Simulation summary

a-InGaZnO4 obtained at a quenching rate of 3 K ps⁻¹, O atom (bonded to 1 In, 2 Ga and 1 Zn; 3.28 Å from the defect) at interstitial H (charge -1; as H on metal; nearest metals Zn at 1.6 Å, Ga at 2.0 Å, Zn at 2.2 Å, Zn at 2.8 Å and Ga at 2.9 Å) | HSE06 on r2SCAN geometries (remark: such values missed their lab check; a learned potential made the glass; usually not the lowest form at this charge) | quadrupole coupling C_Q of ¹⁷O -3.76 MHz